Simulation summary

VTc (Pm-3m) by r2SCAN → magnetic moment 0.00 μB/atom
AgBiCd2S4 (Cmmm) by r2SCAN → magnetic moment 0.00 μB/atom
SrHfO3 (Pnma) by r2SCAN → magnetic moment 0.00 μB/atom
HfZrSn2O6 (P21/c) by r²SCAN+rVV10 → magnetic moment 0.00 μB/atom
NiTiSiO5 (C2/m) by r²SCAN+U → magnetic moment 0.00 μB/atom
Sc3MgSi (P4/nmm) by r2SCAN (remark: the magnetic order is undecided) → magnetic moment 0.08 μB/atom
Mn4N3 (R-3m) by r2SCAN → magnetic moment 0.00 μB/atom
Er2TiS5 (Pbam) by r²SCAN+rVV10 (remark: 4f moments left out) → magnetic moment 0.00 μB/atom
Co2Zn2Al (I4/mmm) by r²SCAN+rVV10 → magnetic moment 0.00 μB/atom
CaVO3F (Pcca) by r2SCAN → magnetic moment 0.00 μB/atom
CuMgGe3N5 (P21/c) by r²SCAN+rVV10 → magnetic moment 0.00 μB/atom
CuHfMoS4 (Imma) by HSE06 (remark: the magnetic order is undecided) → magnetic moment 0.00 μB/atom
SrLaAl (Pnma) by r2SCAN → magnetic moment 0.00 μB/atom
SrAl2Si2O8 (P-4) by r2SCAN → magnetic moment 0.00 μB/atom
BiMg2Se3F (C2/m) by r²SCAN+rVV10 → magnetic moment 0.00 μB/atom
CoMo2S4 (C2/m) by r2SCAN → magnetic moment 0.00 μB/atom